{"formula": "Lu2MoO6", "sg": "C2/c, monoclinic", "xc": "r2SCAN", "stiffness matrix element C46 [GPa]": 10.5}
{"formula": "PdSiSeS2", "sg": "C2/m", "xc": "r2SCAN+rVV10", "stiffness matrix element C11 [GPa]": 35.9, "stiffness matrix element C12 [GPa]": 9.9, "stiffness matrix element C13 [GPa]": 12.1, "stiffness matrix element C22 [GPa]": 142, "stiffness matrix element C23 [GPa]": 18.6, "stiffness matrix element C33 [GPa]": 33.3}
{"formula": "C14H30N8O4Pt", "sg": "P-1, triclinic", "xc": "r2SCAN+rVV10", "stiffness matrix element C11 [GPa]": 26.7, "stiffness matrix element C12 [GPa]": 8.6, "stiffness matrix element C13 [GPa]": 15.5, "stiffness matrix element C22 [GPa]": 47.9, "stiffness matrix element C23 [GPa]": 11.5, "stiffness matrix element C33 [GPa]": 26.6}
{"formula": "BaYCuS3", "sg": "P2_1/m, monoclinic", "xc": "r2SCAN", "stiffness matrix element C46 [GPa]": -0.4}
{"formula": "Cd2Sn2SbP3", "sg": "C2, monoclinic", "xc": "r2SCAN+rVV10", "stiffness matrix element C44 [GPa]": 36.1, "stiffness matrix element C55 [GPa]": 24.6, "stiffness matrix element C66 [GPa]": 37.5, "stiffness matrix element C15 [GPa]": -10.9, "stiffness matrix element C25 [GPa]": 0.5, "stiffness matrix element C35 [GPa]": 8.5}
{"formula": "TlHP2O7", "sg": "P2_1/c, monoclinic", "xc": "r2SCAN", "stiffness matrix element C44 [GPa]": 24.8, "stiffness matrix element C55 [GPa]": 37.9, "stiffness matrix element C66 [GPa]": 24.2, "stiffness matrix element C15 [GPa]": 12.1, "stiffness matrix element C25 [GPa]": -5.0, "stiffness matrix element C35 [GPa]": 2.3}
{"formula": "GeSiON2", "sg": "P2_1, monoclinic", "xc": "r2SCAN", "stiffness matrix element C11 [GPa]": 218, "stiffness matrix element C12 [GPa]": 38.4, "stiffness matrix element C13 [GPa]": 66.6, "stiffness matrix element C22 [GPa]": 292, "stiffness matrix element C23 [GPa]": 20.9, "stiffness matrix element C33 [GPa]": 184}
{"formula": "Ti2PTe2", "sg": "R-3m", "xc": "r2SCAN+rVV10", "stiffness matrix element C11 [GPa]": 144, "stiffness matrix element C12 [GPa]": 36.3, "stiffness matrix element C13 [GPa]": 18.8, "stiffness matrix element C33 [GPa]": 43.6, "stiffness matrix element C44 [GPa]": 14.9, "stiffness matrix element C14 [GPa]": -5.6}